DFT results

PBEsol predicts that Ti substituting for Nb in Nb3In (Pm-3n) (1 in 24) has a density of states within about 0.4 eV of the Fermi level of 1.278 states/eV per atom.
PBEsol gives the (110) HfTe4 surface (P4/mcc) (9.2 Å thick film) a surface energy of 0.19 J/m2.
r2SCAN+rVV10 gives neutral antisite lead on the tin sublattice (next to 3 Se) in SnPbSSe (Pm) (cell size N_atoms = 32) a mean outward shift of the defect site's first shell of neighbours of 0.071 Å and a largest shift of a host atom of 0.072 Å.
mBEEF gives substitutional hafnium on the tantalum site (8-fold site) in Al3Ta4 (P6/mmm) (site fraction 1/16) a density of states within about 0.4 eV of the Fermi level of 0.724 states/eV per atom.
LDA predicts that substitutional tin on the scandium site in ordered Sc0.5In0.5N (Pmc2_1) (site fraction 1/8) (remark: doubtful: it includes the strain energy of another functional's geometry) has a substitution energy of 4.50 eV.
HSE06 gives the (010) Au5Ta surface (Amm2) (5.6 Å thick film) (remark: doubtful: the cells may differ in a second way, such as a distortion that only some of them made, so their differences needn't come from the stated change) a work function of 4.98 eV.
rVV10 predicts that a (110) surface slab of magnesium fluoride (about 10 Å thick, with bromine in place of the outermost fluorine) has an ionization energy of 4.93 eV.
PBEsol gives a (11-20) surface slab of palladium(II) selenide (about 11 Å thick, with sulfur in place of the outermost selenium) a work function of 5.44 eV.